Computed values

r2SCAN on r2SCAN+rVV10 geometries predicts that a C atom (in a molecule with no bond to the surface; bonded to H, O and C) of intact adsorbed butanal on α-cristobalite SiO2(101) with 2.4 OSiMe3 and 2.4 OH per nm² (coverage 0.61 per nm²) (remark: one of several forms of this termination; at best metastable, as a reacted form is lower; less sure, as electrons probably drifted into a level that the hole pulls down) has a QTAIM charge of C in the presence of the core hole, including the hole's charge of -0.06 e and a Bader electrons gained by the adsorbate upon core-hole creation (overestimates the charge transfer) of 0.16.
optB88-vdW on rev-vdW-DF2 geometries predicts that an ordered monolayer of the phosphonic acid C18H39O3P (R-PO(OH)2 → RPO3* + H2, R = octadecyl) on bare Co(0001) (3.17 molecules per nm², 1 per cell) (remark: not checked against measurements; uncertain by about 0.2 μB) has an adsorption-induced change in the spin magnetic moment of the ferromagnetic slab of 0.2 μB per molecule.